DFT results

formula & system & functional & remark & electron optical mass parallel to c for the rigid-band host at equal carrier concentration [m₀] & m$_{opt}$,⊥c (undoped host, RBA, matched electron concentration) [m₀] \\
\hline
InGaZnO$_{4}$ (space group R3m) doped with 3.1×10²¹ cm⁻³ Br on 6.25% of the O sites & Ga and Zn separated into different layers, periodic neutral dopants, 1Ga+3Zn neighbor site, undoped r2SCAN lattice parameters, site sym. 3m, w/o SOC & TASK on r2SCAN geometries & the same calculation in HSE06 missed its lab check; the structure may be peculiar to so small a cell & 1.07 & 0.549 \\
InN (P63mc) with S on 2.78% of the N sites (8.9×10²⁰ cm⁻³) & periodic array of neutral dopants, at the undoped r2SCAN lattice, no spin-orbit coupling & TASK on r2SCAN geometries & the same calculation in HSE06 missed its lab check & 0.367 & 0.403 \\
R3m InGaZnO$_{4}$ with W substituted for 6.25% of the Zn atoms (7.7×10²⁰ cm⁻³) & separate Ga and Zn layers, neutral dopants (periodic supercell), pristine r2SCAN lattice, site symmetry 3m, spin-orbit coupling excluded & r2SCAN & the same calculation in HSE06 missed its lab check & 0.606 & 0.458 \\
InGaZnO4 (R3m) with Ge on 4% of the Zn sites (4.9×10²⁰ cm⁻³) & crystal with Ga and Zn in separate layers, periodic array of neutral dopants, at the undoped r2SCAN lattice, no spin-orbit coupling & r2SCAN & the same calculation in HSE06 missed its lab check & 0.424 & 0.411 \\